{"compound": "Au₂K₂NpSe₄", "space_group": "C2/m, monoclinic", "method": "r2SCAN+rVV10", "hole mass (along b) [m_e]": 0.34, "hole mass (at 2° from [10−1]) [m_e]": 5.8, "hole mass (at 24° from the normal to the ab plane) [m_e]": 12}
{"compound": "C₁₀H₈ClN₃O₂Zn", "space_group": "P1̄, triclinic", "method": "r2SCAN+rVV10", "hole mass (at 5° from b) [m_e]": 9.5, "hole mass (at 16° from c) [m_e]": 19, "hole mass (at 17° from the normal to the bc plane) [m_e]": 42}
{"compound": "Ag₂Nb₄O₁₁", "space_group": "Cc, monoclinic", "method": "r2SCAN", "hole mass (along c) [m_e]": 4.3, "hole mass (along b) [m_e]": 17, "hole mass (normal to the bc plane) [m_e]": 18}
{"compound": "Bi₂STe₂", "space_group": "R3m, rhombohedral", "method": "r2SCAN+rVV10", "hole mass (in the ab plane) [m_e]": 0.50, "hole mass (along c) [m_e]": 0.82}
{"compound": "Ag₃Mg₂O₆Sb", "space_group": "P3₁12, trigonal", "method": "r2SCAN", "hole mass (in the ab plane) [m_e]": 1.9, "hole mass (along c) [m_e]": 1.8}
{"compound": "orthorhombic GeTe", "method": "r2SCAN+rVV10", "hole mass (along b) [m_e]": 0.036, "hole mass (along c) [m_e]": 0.11, "hole mass (along a) [m_e]": 0.16, "experimental value": "GeTe (R3m): hole mass = 0.3 m_e (2e+20 carriers per cm³, density-of-states)"}
{"compound": "BaAgScSe2S", "space_group": "Cmcm", "method": "r2SCAN", "hole mass (along a) [m_e]": 0.33, "hole mass (along c) [m_e]": 1.1, "hole mass (along b) [m_e]": 1.3}
{"compound": "AcCs₂ScTe₄", "space_group": "P2/m, monoclinic", "method": "r2SCAN+rVV10", "hole mass (at 3° from a) [m_e]": 0.35, "hole mass (along b) [m_e]": 0.64, "hole mass (at 3° from the normal to the ab plane) [m_e]": 2.6}
{"compound": "K2Tl(HF2)F4", "space_group": "P-1", "method": "r2SCAN", "hole mass (at 4° from [1−10]) [m_e]": 3.0, "hole mass (at 29° from the normal to the bc plane) [m_e]": 5.5, "hole mass (at 4° from the normal to the ab plane) [m_e]": 45}
{"compound": "IrMnO₆Sr", "space_group": "P312, trigonal", "method": "r2SCAN+U", "hole mass (in the ab plane) [m_e]": 2.4, "hole mass (along c) [m_e]": 20}
{"compound": "GeI₂Sr₄Te", "space_group": "P2/m, monoclinic", "method": "r2SCAN+rVV10", "hole mass (along b) [m_e]": 0.29, "hole mass (at 4° from [101]) [m_e]": 5.4, "hole mass (at 4° from [10−1]) [m_e]": 29}
{"compound": "F₅Mn₃O", "space_group": "P1̄, triclinic", "method": "r2SCAN+U", "hole mass (at 9° from [1−10]) [m_e]": 1.6, "hole mass (at 23° from [110]) [m_e]": 5.4, "hole mass (at 11° from [101]) [m_e]": 7.9}
{"compound": "BaBiCaI", "space_group": "R3̄m, rhombohedral", "method": "r2SCAN+rVV10", "hole mass (in the ab plane) [m_e]": 6.0, "hole mass (along c) [m_e]": 4.5}
{"compound": "MoSe₃TeW", "space_group": "P6̄m2, hexagonal", "method": "r2SCAN+rVV10", "hole mass (in the ab plane) [m_e]": 0.63}
{"compound": "La₂NiO₆Ru", "space_group": "R3̄, rhombohedral", "method": "r2SCAN+U", "hole mass (in the ab plane) [m_e]": 14, "hole mass (along c) [m_e]": 4.0}
{"compound": "Cl₇CsSc₂", "space_group": "P2₁/m, monoclinic", "method": "r2SCAN+rVV10", "hole mass (along a) [m_e]": 4.8, "hole mass (along c) [m_e]": 12, "hole mass (along b) [m_e]": 48}
{"compound": "BrCl₃Mn₂", "space_group": "C2/m, monoclinic", "method": "r2SCAN+U+rVV10", "hole mass (along b) [m_e]": 0.56}
{"compound": "CeF₆Hg₃Se₂", "space_group": "C2/m, monoclinic", "method": "r2SCAN+rVV10", "hole mass (at 5° from c) [m_e]": 0.63, "hole mass (along b) [m_e]": 2.8, "hole mass (at 5° from the normal to the bc plane) [m_e]": 3.9}
{"compound": "C14H14N8NiO2", "space_group": "P21/c", "method": "r2SCAN+rVV10", "hole mass (along b) [m_e]": 2.1, "hole mass (along c) [m_e]": 2.3}
{"compound": "LiUO2(BO3)", "space_group": "P21/c", "method": "r2SCAN", "hole mass (along c) [m_e]": 0.47, "hole mass (along b) [m_e]": 4.2}
{"compound": "Cl₂F₆KOs", "space_group": "Pmmn, orthorhombic", "method": "r2SCAN+rVV10", "hole mass (along c) [m_e]": 9.0}
{"compound": "H₆KRb₃Tl₂", "space_group": "P3̄m1, trigonal", "method": "r2SCAN", "hole mass (in the ab plane) [m_e]": 1.5, "hole mass (along c) [m_e]": 0.38}
{"compound": "CaCl₆NaV", "space_group": "P3̄1c, trigonal", "method": "r2SCAN+U+rVV10", "hole mass (in the ab plane) [m_e]": 6.7, "hole mass (along c) [m_e]": 26}
{"compound": "C₁₄H₁₄N₆O", "space_group": "Cc, monoclinic", "method": "r2SCAN+rVV10", "hole mass (at 17° from c) [m_e]": 7.3, "hole mass (at 17° from the normal to the bc plane) [m_e]": 9.7, "hole mass (along b) [m_e]": 10}